Computed values

With HSE06, we obtain for the (110) surface plane of Sc5Rh4Sn (P4/mmm, No. 123) (t_film = 4.4 Å) (remark: doubtful: it includes the strain energy of another functional's geometry) an E_surf of 1.47 J/m^2.